wurtzite AlN (P63mc), Ga on Al's site next to Zr on Al's site, charge 0, spin 1/2, about Cs symmetry, nucleus: Al with 4 N at 1.87 to 1.92 Å, 3.0 Å from the atom with the most spin
functional: HSE06
aluminum-27 nuclear quadrupole coupling eQV_zz/h: -2.68 MHz
electric field gradient asymmetry parameter: 0.48
local spin population from Voronoi analysis: 0.013 electrons
Ns↑ − Ns↓ in the atom's PAW sphere: 0.003 electrons
d contribution to the site's PAW-sphere spin magnetisation: 0.005 electrons

alpha-Al2O3 (R-3c), bismuth dopant on an aluminum site, charge -1, spin 1/2, about C3 symmetry, nucleus: Al with 6 O at 1.88 to 1.99 Å, 3.2 Å from the atom with the most spin
functional: PBEsol on HSE06 geometries
aluminum-27 nuclear quadrupole coupling eQV_zz/h: 2.01 MHz
local spin population from Voronoi analysis: 0.033 electrons

4H-SiC (P63mc), Al on Si's site next to B on Si's site, 4H polytype, charge -1, spin 1/2, on the hexagonal site of Si and the quasi-cubic site of Si, about Cs symmetry, nucleus: Al with 4 C at 1.97 to 2.02 Å, part of the defect, 3.13 Å from the atom with the most spin
functional: HSE06
aluminum-27 nuclear quadrupole coupling eQV_zz/h: -3.24 MHz
electric field gradient asymmetry parameter: 0.39
local spin population from Voronoi analysis: 0.006 electrons
p-orbital spin population in the atom's PAW sphere: 0.004 electrons
d contribution to the site's PAW-sphere spin magnetisation: 0.001 electrons

MgO (Fm-3m), Al on Mg's site next to Ti on Mg's site, charge +1, spin 1, about C2v symmetry, nucleus: Al with 6 O at 1.95 to 1.97 Å, part of the defect, 3.0 Å from the atom with the most spin
functional: PBEsol on HSE06 geometries
aluminum-27 nuclear quadrupole coupling eQV_zz/h: 0.80 MHz
local spin population from Voronoi analysis: 0.009 electrons